DFT results

Calculations on one Hf atom on free-standing monolayer 1H-MoTe2 with O in place of one Te of the upper face with HSE06+rVV10 on r2SCAN+rVV10 geometries (remark: the same calculation in r2SCAN+rVV10 missed its lab check; the top is a crossing of two electronic states; the atom pulls one of the sheet's from its place) yield a saddle-point energy for permeation relative to the free atom of -2.18 eV and an energy difference between the penetration transition state and an adatom on the pristine sheet, positive if the transition state is higher of 0.03 eV. Calculations on a neutral S atom on Si's site in Br-covered Si(001)-2×1 (2.36 nm² cell) with rev-vdW-DF2//r2SCAN+rVV10 (remark: r2SCAN+rVV10 missed its lab check; includes a rearrangement of the surface; other bonds change too) yield an energy change on moving the atom from the ninth layer to the top layer of 0.02 eV. Calculations on P substituting for Al at the coincidence interface of RuAl(110) with Ta-terminated WC-type TaN(0001) (one solute atom per 1.51 nm², matched at 6:10 surface cells, rotated by 24.7°, TaN strained by 1.6% and -0.5%) with DFT-PBEsol (remark: the same calculation in r2SCAN missed its lab check; an idealized interface, with no sites tried inside the TaN; the conductor would break within itself first) yield a Rice-Wang change in cleavage work per impurity atom (negative when embrittling), impurity left on the TaN side of the cleaved interface of 1.90 eV. Calculations on substitutional Nb on the Zn site in ordered Mg0.25Zn0.75Se in P-43m (chemically ordered alloy) with r2SCAN with HSE06 band edges (remark: such peaks were too low in GaN) yield a luminescence peak if a centre of charge +2 captures an electron radiatively of 1.63 eV.